DFT results

PET-OMAD-S (machine-learned potential) predicts that HfCuZn (P-62m) has an arithmetic mean of the Voigt and Reuss shear moduli of 49.76 GPa, an aggregate Young's modulus Y (VRH) of 132.1 GPa, a C11 of 193.3 GPa, a C12 of 72.97 GPa, a C13 of 119.0 GPa and a C33 of 142.5 GPa. r²SCAN predicts that the (11-20) surface plane of ScAgTe2 (P-3m1) (film thickness 10.4 Å) has an ionization energy of 5.34 eV. r²SCAN predicts that a palladium atom occupying a rhodium lattice site (site 1 of 3) in Zr3MoRh2 (P-3m1) (on 1 of 12 sublattice sites) has a unit-cell edge length a of 4.662 Å, a cell parameter along the c axis of 11.39 Å, an avg. dopant–NN distance (8 neighbors) of 2.872 Å and a change in average atomic volume of 0.290 %. r²SCAN predicts that Sr2Zn4AlSn3 (C222) has a unit-cell edge length a of 6.359 Å, a lattice parameter b of 6.362 Å and a cell parameter along the c axis of 11.45 Å.